- Hg4S2SeTe (space group R3m): r2SCAN0 calculated band gap 0.00 eV
- Sr2SSe (space group #123), (110) biaxial strain, ε = -1.5%: optB86b-vdW calculated band gap 2.18 eV